HSE gives the Lu–Li complex (Lu_{Hf}–Liᵢ) in monoclinic HfO₂ in P2₁/c (in its lowest form at each charge) (remark: the supercell may bias an open shell's anisotropy; not checked against measurements) a sensitivity of the defect formation energy to biaxial tensile strain in the (001) plane, charge state +1, electron chemical potential at the VBM of -151 meV/% and a formation energy strain slope, uniaxial tension ∥ [100], q = +1, E_F − E_VBM = 0 of -66 meV/%.